DFT results

1. Ca<sub>2</sub>InPd<sub>4</sub>Sn (P-3m1, #164): SevenNet-l3i5 (machine-learned potential) volume 21.1 Å³ per atom